DFT results

crystal  symmetry  system  method  remark  volume per atom [Å3/atom]
CrNbO₄  Cmcm, #63  -  PET-OMat-S+D3(BJ) (machine-learned potential)  not the ground state  13
TaNbSe₅  I4mm, #107  -  MACE-MPA-0 (machine-learned potential)  -  41
zinc-blende GeC  F-43m  +1% biaxial strain in the (001) plane  LDA  -  12
RuPtCu₂Al₈  C222, #21  -2.25% isotropic strain within the (001) plane  PET-MAD-S 1.6 (machine-learned potential)  -  15
GaAl₃N₄  C2/m, #12  -2% isotropic strain within the (001) plane  PBEsol  -  10
Ti₃NbC₄  P-43m, #215  uniaxially strained by -2% along [110]  GFN1-xTB (tight binding)  -  12
Al₂GaP₃  Cc, #9  -1.5% isotropic strain within the (001) plane  r²SCAN+D3(BJ)  -  20
YInAlN₃  P3m1, #156  -  r2SCAN  -  12